First-principles data

1. ordered Sn0.5Si0.5F3 [C2/c]: r²SCAN εs 19.0
2. α-SnS [Pnma]: r2SCAN and r2SCAN+rVV10 εs 27.6 [lab value: static permittivity = 32 (orthorhombic, distorted NaCl)]
3. AlCrMoO6 [P42nm]: r2SCAN+U and HSE06 εs 22.0
4. TbScO3 [Pnma]: r²SCAN εs 24.5 [lab value: TbScO3 (amorphous): static permittivity = 26 (thin film on Si, EOT plots)]
5. Al2(CN2)3 [R-3c]: r²SCAN εs 8.6
6. Li2Ta4O11 [R-3c]: r²SCAN εs 49.0
7. SrBi2O6 [P63/mcm]: r²SCAN εs 10.5
8. In2CrTeO8 [Cmmm]: r2SCAN and HSE06 εs 15.9
9. scheelite-type KReO4: r²SCAN εs 5.1
10. C2H10F10N2Np2 [C2/c]: r2SCAN+rVV10 and HSE06 εs 10.3
11. Na2AuBi [Cmcm]: r2SCAN and r2SCAN+rVV10 εs 26.1
12. Ag2MnGeS4 [I-4]: r2SCAN and HSE06 εs 8.3